Simulation summary

Compound & Symmetry & Case & Theory & Remark & Result \\
\hline
glassy Ga2O3 & - & Ga atom (with a share of the trapped electrons; neighbours O at 1.88, 1.95 and 1.97 Å; nearest metal Ga at 2.42 Å; 1.38 Å from the defect) at an O vacancy with one H 2.1 Å away (charge -1; as H on metal; the missing O was bonded to 3 Ga; the metals nearest to the vacant site are Ga at 1.4 Å, Ga at 1.6 Å, Ga at 2.2 Å, Ga at 3.2 Å and Ga at 3.6 Å) & DFT-r2SCAN & a learned potential made the glass; metals trap two of the electrons & gain ΔNs in sphere-integrated s-state occupation, referenced to the same atom in the defect-free system 0.14 \\
T-phase (P4mm) BaTiO3 (001) layer between two grounded Pt (001) contacts & - & film of 17 cation planes ending in BaO, fcc Pt taking the film's in-plane lattice, abrupt single-domain model, one complete Sr layer replacing the outermost cations at the top interface, top interface at the head of P, planes counted from the tail-end interface & r²SCAN+rVV10 & not checked against measurements & Bader charge averaged over the cations in cation plane 7 1.56 e; Bader charge averaged over the cations in cation plane 8 2.29 e; Bader charge averaged over the cations in cation plane 9 1.56 e; Bader charge averaged over the cations in cation plane 10 2.29 e; Bader charge averaged over the cations in cation plane 11 1.56 e; Bader charge averaged over the cations in cation plane 12 2.29 e \\
hydroxylated hexagonal La2O3(0001), with 10.0 OH per nm² & - & band of the antisymmetric La-O stretch of OH bonded to three La (mixed with the bend of OH bonded to three La; 2 modes per cell) at the reacting site after the step O-H* + MoO2Cl2 → O-MoO2Cl* + HCl, 1.2 nm² cell & DFT-PBEsol & one of several forms of this termination; the product may have lower forms & ⟨d⟩ of the stretching bonds 2.468 Å \\
α-cristobalite SiO2(101) with 4.9 single silanols per nm² & - & N atom (in C9H17HfN2O3; bonded to 2 C and Hf; accepting an H bond from O; one of 2 alike) of the adsorbed product of the step O-Hf(C5H5)(NMe2)2* + O3 → O-Hf(C5H5)(NMe2)(NMeCH2-OOOH)* (earlier: HfCp(NMe2)3 binds at O-H and loses NMe2 as HNMe2), coverage 0.61 per nm² & PBEsol ΔSCF on r²SCAN+rVV10 geometries & not checked against measurements; the product may have lower forms & N 1s CLS referenced to N bonded to 2 C and Hf in free CpHf(NMe2)3, average of 3 like atoms 0.75 eV \\
Co (cobalt) & Fm-3m & adsorbed atomic H on the (111) surface, H* on the hcp site in the middle of the terrace (CN = 3 to terrace Co), one adsorbate per 7.3 Å step length, non-reconstructed (332) vicinal slab, 11.3 Å terraces, close-packed B-step with a triangular microfacet & r²SCAN+rVV10 on rescaled PBEsol geometries & - & H site moment, m(H) 0.0 μ_B \\
HBr attack on an In(OH)2(H2O)-NH2 cluster representing InN with In–N bond rupture in aqueous medium & - & 3 more waters included explicitly, 1 mol dm⁻³ etchant with its components already associated, metal first takes up the new ligand & ωB97M-V/SMD//B3LYP-D4 & this method missed its lab check; the change with temperature is unreliable; the metal has fewer neighbors than in many solids, so may react far more easily than its film; the metal may hold too few waters; ωB97M-V's barriers on metals are below measured ones & Gibbs free energy barrier at 80 °C (largest rise from the reactants or any preceding minimum) 47.4 kJ mol⁻¹; common logarithm of the transition-state theory (TST) rate per bond per second with 1 molar pre-associated etchant at 80 °C 5.9 \\
Ni(CH2CHCH2)2* → Ni(CH2CHCH2)* + CH2CHCH2* step on a mixed Al/Ni-terminated NiAl(110) slab carrying 2.1 co-adsorbed CH3CH(CH2)CH3 per nm² & - & A = 0.94 nm² & harmonic transition-state theory on RPBE//rev-vdW-DF2 & may be too fast, as any rise to the separated fragments isn't counted & log₁₀ of the reaction probability per gas-surface collision at 300 °C, without blocking by the layer -18.1 \\
water-solvated [CoBr2(H2O)4] complex & - & octahedral coordination, spin quartet & B3LYP-D4/C-PCM with no outer waters & - & minimum cobalt-to-bromine bond distance 2.577 Å; longest Co–Br bond length 2.596 Å; shortest bond distance between cobalt and an aqua ligand 2.147 Å; longest Co–OH2 bond length 2.157 Å \\
clean (111) surface of iridium & - & band of the C-C stretch of CH3 bonded to C (2 modes per cell) at the reacting site after the step ZnEt2 → ZnEt* + Et*, simulation cell of 1.0 nm² & r²SCAN+rVV10 & the product may have lower forms & ⟨d⟩ of the stretching bonds 1.519 Å \\
Ni at the Σ17 (410)[001] symmetric tilt grain boundary in fcc Cu & - & 1.26 solute atoms per nm² & RPBE & the same calculation in r2SCAN missed its lab check; the solute's site lies off the boundary plane & segregation energy at the most stable site, relative to the most stable site in bulk Cu (negative = bound) 0.00 eV \\
surface-fluorinated α-Al2O3(0001), 10.2 F nm⁻² & - & ligand transfer F* + AlH(CH3)2 → H* + AlF(CH3)2, which hands H to a top Al atom (originally bonded to 2 O and 2 F), cell area 1.37 nm² & r²SCAN+rVV10 & the saddle may be that of another motion; the starting site has a lower form & hydrogen-aluminum distance in the transition-state geometry, for the bond that forms 1.59 Å; aluminum-fluorine distance in the transition-state geometry, for the bond that forms 1.76 Å; r(Al-H) at the TS, bond broken 2.72 Å; r(F-Al) at the TS, bond broken 1.85 Å; lower bound on ν‡, the imaginary frequency at the saddle point 59 cm^-1 \\
Si (silicon) & Fd-3m & Ag on Si's site at the 30° Shockley partial, Burgers vector 1/6⟨112⟩, line along ⟨110⟩, glide plane (111), core structure: glide set, with its core atoms paired along the line, one defect per 15.4 Å of line & HSE06 on r²SCAN geometries & the same calculation in r2SCAN missed its lab check & binding energy to the dislocation (positive = attractive) at a Fermi level 0.16 eV above the VBM 1.42 eV; binding energy to the dislocation (positive = attractive) at a Fermi level 1.11 eV above the VBM 1.62 eV \\